Simulation summary

1. an adlayer of CH3O on Ru(10-15), 1.35 nm² cell: rev-vdW-DF2 mean formation energy per adsorbate (0.7 per nm², against CH4(g), H2O(g) and H2(g)) -0.03 eV, mean formation energy per adsorbate (3.0 per nm², against CH4(g), H2O(g) and H2(g)) -0.02 eV, mean formation energy per adsorbate (4.4 per nm², against CH4(g), H2O(g) and H2(g)) 0.14 eV, mean formation energy per adsorbate (5.9 per nm², against CH4(g), H2O(g) and H2(g)) 0.22 eV, mean formation energy per adsorbate (6.6 per nm², against CH4(g), H2O(g) and H2(g)) 0.30 eV, mean formation energy per adsorbate (8.9 per nm², against CH4(g), H2O(g) and H2(g)) 0.49 eV
2. atomic Ni adlayer on Al/Ni-terminated NiAl(110), 0.94 nm² cell: RPBE//rev-vdW-DF2 (remark: not checked against measurements) mean formation energy per adsorbate (1.1 per nm², against Ni(s)) 0.87 eV, mean formation energy per adsorbate (17.0 per nm², against Ni(s)) 0.10 eV, mean formation energy per adsorbate (19.2 per nm², against Ni(s)) 0.19 eV
3. homoepitaxial Pt adatom layer on Pt(111), 1.29 nm² cell: RPBE//rev-vdW-DF2 (remark: not checked against measurements; lies above a mixture of thinner and denser layers in rev-vdW-DF2) mean formation energy per adsorbate (2.3 per nm², against Pt(s)) 0.71 eV, mean formation energy per adsorbate (4.7 per nm², against Pt(s)) 0.56 eV, mean formation energy per adsorbate (7.0 per nm², against Pt(s)) 0.41 eV, mean formation energy per adsorbate (9.3 per nm², against Pt(s)) 0.29 eV, mean formation energy per adsorbate (11.7 per nm², against Pt(s)) 0.19 eV
4. atomic phosphorus overlayer on the nickel (111) surface, 0.85 nm² cell: optB88-vdW//rev-vdW-DF2 (remark: not checked against measurements) mean formation energy per adsorbate (16.5 per nm², against PH3(g) and H2(g)) -0.84 eV, mean formation energy per adsorbate (18.9 per nm², against PH3(g) and H2(g)) -0.66 eV
5. an adlayer of CN on Mo(111), 1.2 nm² cell: rev-vdW-DF2 (remark: the surface itself rearranges; at best metastable in rev-vdW-DF2; a forced packing, past saturation; lies above a mixture of thinner and denser layers in rev-vdW-DF2) mean formation energy per adsorbate (16.6 per nm², against CH4(g), NH3(g) and H2(g)) 2.20 eV
6. SiH3 adlayer/C49-TiSi2(021) (Si-terminated, a < c < b), 1.36 nm² cell: RPBE//rev-vdW-DF2 (remark: not checked against measurements) mean formation energy per adsorbate (0.7 per nm², against SiH4(g) and H2(g)) -0.44 eV, mean formation energy per adsorbate (3.7 per nm², against SiH4(g) and H2(g)) -0.19 eV, mean formation energy per adsorbate (5.2 per nm², against SiH4(g) and H2(g)) -0.12 eV, mean formation energy per adsorbate (8.8 per nm², against SiH4(g) and H2(g)) 0.43 eV, mean formation energy per adsorbate (9.6 per nm², against SiH4(g) and H2(g)) 0.55 eV
7. atomic carbon overlayer on the iridium (111) surface, 1.03 nm² cell: optB88-vdW//rev-vdW-DF2 mean formation energy per adsorbate (11.6 per nm², against CH4(g) and H2(g)) 2.62 eV, mean formation energy per adsorbate (12.6 per nm², against CH4(g) and H2(g)) 2.77 eV
8. N/Ti-terminated TiN(100) with an adlayer of F atoms, 1.07 nm² cell: optB88-vdW//rev-vdW-DF2 (remark: not checked against measurements; the surface itself rearranges) mean formation energy per adsorbate (14.9 per nm², against F2(g)) -3.62 eV
9. layer of adsorbed SiF on Ni/Si-terminated NiSi(010) (lattice parameters b < a < c), 1.16 nm² cell: rev-vdW-DF2 (remark: not checked against measurements; lies above a mixture of thinner and denser layers in rev-vdW-DF2) mean formation energy per adsorbate (3.5 per nm², against HF(g), SiH4(g) and H2(g)) -2.13 eV
10. NH adlayer on the Al/Co-terminated CoAl(110) surface, 0.91 nm² cell: r2SCAN+rVV10//rev-vdW-DF2 (remark: not checked against measurements; the energy of spin polarization is rev-vdW-DF2's; the program warned about an electronic state; the slab's lower magnetic state isn't used) mean formation energy per adsorbate (11.0 per nm², against NH3(g) and H2(g)) -0.39 eV
11. adlayer of (CH3)3CN on the Si termination of Mo5Si3(110), 1.01 nm² cell: rev-vdW-DF2 (remark: not checked against measurements) mean formation energy per adsorbate (1.0 per nm², against CH4(g), NH3(g) and H2(g)) 1.43 eV, mean formation energy per adsorbate (2.0 per nm², against CH4(g), NH3(g) and H2(g)) 1.42 eV, mean formation energy per adsorbate (3.0 per nm², against CH4(g), NH3(g) and H2(g)) 1.78 eV, mean formation energy per adsorbate (4.0 per nm², against CH4(g), NH3(g) and H2(g)) 2.02 eV
12. Al/Rh-terminated RhAl(110) with an adlayer of O atoms, 1.01 nm² cell: rev-vdW-DF2 (remark: not checked against measurements) mean formation energy per adsorbate (1.0 per nm², against O2(g)) -2.99 eV, mean formation energy per adsorbate (4.0 per nm², against O2(g)) -3.18 eV, mean formation energy per adsorbate (5.9 per nm², against O2(g)) -3.10 eV, mean formation energy per adsorbate (7.9 per nm², against O2(g)) -3.06 eV
13. PtSi(011) (axes b < a < c), Si-terminated, with an atomic C adlayer, 1.58 nm² cell: optB88-vdW//rev-vdW-DF2 (remark: not checked against measurements; the surface itself rearranges; lies above a mixture of thinner and denser layers in rev-vdW-DF2) mean formation energy per adsorbate (5.7 per nm², against CH4(g) and H2(g)) 3.19 eV, mean formation energy per adsorbate (6.3 per nm², against CH4(g) and H2(g)) 3.21 eV, mean formation energy per adsorbate (7.6 per nm², against CH4(g) and H2(g)) 3.25 eV
14. adsorbed SiCl on the (211) surface of rhodium, 1.07 nm² cell: rev-vdW-DF2 (remark: the surface itself rearranges; at best metastable in rev-vdW-DF2; a forced packing, past saturation) mean formation energy per adsorbate (13.1 per nm², against SiH4(g), HCl(g) and H2(g)) -1.93 eV
15. an adlayer of Cp on Al-terminated γ-TiAl(110), 1.37 nm² cell: optB88-vdW//rev-vdW-DF2 (remark: not checked against measurements; the surface itself rearranges) mean formation energy per adsorbate (5.1 per nm², against CH4(g) and H2(g)) 5.80 eV
16. adlayer of Cp on Si-terminated NbSi2(10-12), 2.05 nm² cell: r2SCAN+rVV10//rev-vdW-DF2 (remark: not checked against measurements) mean formation energy per adsorbate (0.5 per nm², against CH4(g) and H2(g)) 5.71 eV, mean formation energy per adsorbate (1.0 per nm², against CH4(g) and H2(g)) 5.73 eV, mean formation energy per adsorbate (1.5 per nm², against CH4(g) and H2(g)) 5.88 eV, mean formation energy per adsorbate (2.0 per nm², against CH4(g) and H2(g)) 5.94 eV, mean formation energy per adsorbate (2.4 per nm², against CH4(g) and H2(g)) 6.02 eV, mean formation energy per adsorbate (3.4 per nm², against CH4(g) and H2(g)) 6.11 eV
17. adsorbed CHC layer on the Si-terminated (210) surface of TiSi (lattice constants b < c < a), 0.97 nm² cell: r2SCAN+rVV10//rev-vdW-DF2 (remark: not checked against measurements; the surface itself rearranges; at best metastable in rev-vdW-DF2; lies above a mixture of thinner and denser layers in rev-vdW-DF2) mean formation energy per adsorbate (8.2 per nm², against CH4(g) and H2(g)) 3.74 eV
18. atomic hydrogen overlayer on the copper (111) surface, 0.9 nm² cell: optB88-vdW//rev-vdW-DF2 mean formation energy per adsorbate (1.1 per nm², against H2(g)) -0.16 eV, mean formation energy per adsorbate (4.4 per nm², against H2(g)) -0.16 eV, mean formation energy per adsorbate (6.7 per nm², against H2(g)) -0.16 eV, mean formation energy per adsorbate (8.9 per nm², against H2(g)) -0.15 eV, mean formation energy per adsorbate (11.1 per nm², against H2(g)) -0.15 eV, mean formation energy per adsorbate (13.3 per nm², against H2(g)) -0.16 eV
19. adlayer of CHC on the Al termination of Al3Ta(110), 1.4 nm² cell: r2SCAN+rVV10//rev-vdW-DF2 (remark: not checked against measurements; the surface itself rearranges) mean formation energy per adsorbate (2.9 per nm², against CH4(g) and H2(g)) 3.49 eV, mean formation energy per adsorbate (4.3 per nm², against CH4(g) and H2(g)) 3.46 eV, mean formation energy per adsorbate (7.2 per nm², against CH4(g) and H2(g)) 3.58 eV
20. an adlayer of Cp on N-terminated ε-TaN(10-11), 1.96 nm² cell: RPBE//rev-vdW-DF2 (remark: not checked against measurements) mean formation energy per adsorbate (0.5 per nm², against CH4(g) and H2(g)) 5.65 eV, mean formation energy per adsorbate (1.0 per nm², against CH4(g) and H2(g)) 5.58 eV, mean formation energy per adsorbate (1.5 per nm², against CH4(g) and H2(g)) 5.67 eV, mean formation energy per adsorbate (2.0 per nm², against CH4(g) and H2(g)) 5.70 eV, mean formation energy per adsorbate (2.6 per nm², against CH4(g) and H2(g)) 5.82 eV, mean formation energy per adsorbate (3.1 per nm², against CH4(g) and H2(g)) 5.92 eV
21. overlayer of C atoms on the mixed Mo/Si termination of tetragonal MoSi2(110), 1.25 nm² cell: r2SCAN+rVV10//rev-vdW-DF2 (remark: not checked against measurements; the surface itself rearranges; at best metastable in rev-vdW-DF2; may be far too high, as forms that rebuild the surface were set aside) mean formation energy per adsorbate (9.6 per nm², against CH4(g) and H2(g)) 2.67 eV
22. OH-covered Si-terminated ZrSi2(021) (c < a < b setting), 0.92 nm² cell: rev-vdW-DF2 (remark: not checked against measurements; the surface itself rearranges; lies above a mixture of thinner and denser layers in rev-vdW-DF2) mean formation energy per adsorbate (10.9 per nm², against H2O(g) and H2(g)) -1.17 eV
23. adsorbed OH on the (0001) surface of cobalt, 0.85 nm² cell: RPBE//rev-vdW-DF2 (remark: not checked against measurements) mean formation energy per adsorbate (1.2 per nm², against H2O(g) and H2(g)) -0.04 eV, mean formation energy per adsorbate (4.7 per nm², against H2O(g) and H2(g)) 0.08 eV, mean formation energy per adsorbate (7.1 per nm², against H2O(g) and H2(g)) 0.13 eV, mean formation energy per adsorbate (9.4 per nm², against H2O(g) and H2(g)) 0.16 eV
24. adlayer of (CH3)3CN on the Si termination of Mo3Si(110), 1.35 nm² cell: RPBE//rev-vdW-DF2 (remark: not checked against measurements; the surface itself rearranges; a forced packing, past saturation; may be far too high, as forms that rebuild the surface were set aside) mean formation energy per adsorbate (5.9 per nm², against CH4(g), NH3(g) and H2(g)) 6.85 eV
25. adlayer of OH on Si-terminated IrSi(011) (axes b < a < c), 1.57 nm² cell: optB88-vdW//rev-vdW-DF2 (remark: not checked against measurements; the surface itself rearranges) mean formation energy per adsorbate (10.2 per nm², against H2O(g) and H2(g)) -0.81 eV
26. an adlayer of ScCp on Sc/Si-terminated ScSi(010) (axes c < a < b), 1.6 nm² cell: RPBE//rev-vdW-DF2 (remark: not checked against measurements) mean formation energy per adsorbate (0.6 per nm², against Sc(s), CH4(g) and H2(g)) 5.86 eV, mean formation energy per adsorbate (2.5 per nm², against Sc(s), CH4(g) and H2(g)) 5.21 eV, mean formation energy per adsorbate (3.1 per nm², against Sc(s), CH4(g) and H2(g)) 5.29 eV, mean formation energy per adsorbate (3.8 per nm², against Sc(s), CH4(g) and H2(g)) 5.52 eV, mean formation energy per adsorbate (4.4 per nm², against Sc(s), CH4(g) and H2(g)) 5.76 eV
27. atomic nitrogen overlayer on the tungsten (110) surface, 1.14 nm² cell: optB88-vdW//rev-vdW-DF2 mean formation energy per adsorbate (0.9 per nm², against N2(g)) -1.90 eV, mean formation energy per adsorbate (5.3 per nm², against N2(g)) -1.95 eV, mean formation energy per adsorbate (7.0 per nm², against N2(g)) -1.92 eV, mean formation energy per adsorbate (8.8 per nm², against N2(g)) -1.77 eV, mean formation energy per adsorbate (10.5 per nm², against N2(g)) -1.58 eV, mean formation energy per adsorbate (12.3 per nm², against N2(g)) -1.41 eV
28. adlayer of RuCp on Al-terminated RuAl(100), 1.61 nm² cell: optB88-vdW//rev-vdW-DF2 (remark: not checked against measurements; the program warned about an electronic state) mean formation energy per adsorbate (4.3 per nm², against Ru(s), CH4(g) and H2(g)) 5.30 eV
29. an adlayer of CH3C on Ni-terminated δ-Ni2Si(100) (axes b < a < c), 1.05 nm² cell: rev-vdW-DF2 (remark: not checked against measurements; the surface itself rearranges) mean formation energy per adsorbate (7.6 per nm², against CH4(g) and H2(g)) 2.39 eV, mean formation energy per adsorbate (10.5 per nm², against CH4(g) and H2(g)) 2.78 eV
30. Al(CH3) adlayer on the Al/Ir-terminated IrAl(110) surface, 1.02 nm² cell: rev-vdW-DF2 (remark: not checked against measurements) mean formation energy per adsorbate (1.0 per nm², against Al(s), CH4(g) and H2(g)) -1.29 eV, mean formation energy per adsorbate (2.9 per nm², against Al(s), CH4(g) and H2(g)) -1.26 eV, mean formation energy per adsorbate (3.9 per nm², against Al(s), CH4(g) and H2(g)) -1.23 eV, mean formation energy per adsorbate (5.9 per nm², against Al(s), CH4(g) and H2(g)) -1.15 eV, mean formation energy per adsorbate (6.8 per nm², against Al(s), CH4(g) and H2(g)) -1.03 eV, mean formation energy per adsorbate (7.8 per nm², against Al(s), CH4(g) and H2(g)) -0.88 eV
31. an adlayer of atomic Br on Al/Sc-terminated Al3Sc(111), 1.16 nm² cell: rev-vdW-DF2 (remark: not checked against measurements) mean formation energy per adsorbate (0.9 per nm², against Br2(g)) -2.31 eV, mean formation energy per adsorbate (1.7 per nm², against Br2(g)) -2.32 eV, mean formation energy per adsorbate (3.4 per nm², against Br2(g)) -2.27 eV, mean formation energy per adsorbate (4.3 per nm², against Br2(g)) -2.23 eV, mean formation energy per adsorbate (5.2 per nm², against Br2(g)) -2.20 eV, mean formation energy per adsorbate (6.0 per nm², against Br2(g)) -2.16 eV
32. SiF on CsCl-type RuSi(110) with mixed Ru/Si termination, 0.97 nm² cell: optB88-vdW//rev-vdW-DF2 (remark: not checked against measurements) mean formation energy per adsorbate (1.0 per nm², against HF(g), SiH4(g) and H2(g)) -1.73 eV, mean formation energy per adsorbate (4.1 per nm², against HF(g), SiH4(g) and H2(g)) -1.71 eV, mean formation energy per adsorbate (8.2 per nm², against HF(g), SiH4(g) and H2(g)) -1.63 eV